compound  symmetry  functional  distance to the next valence band [eV]
La2B4O9  #2  r2SCAN meta-GGA  0.05
BaP2TeO8  #12  r2SCAN meta-GGA  1.13